{"compound": "chromium boride CrB3", "space_group": "R-3m", "system": "at the lattice parameters of ReB3", "method": "PBEsol+DMFT", "calculated E_gap [eV]": 0.00}
{"compound": "ordered Mg0.5Zn0.5O", "space_group": "P3m1", "system": "+3% strain applied along the [0001] axis", "method": "HSE", "calculated E_gap [eV]": 3.43, "measured": "Mg0.5Zn0.5O (alloy): band gap 4.5 eV (film)"}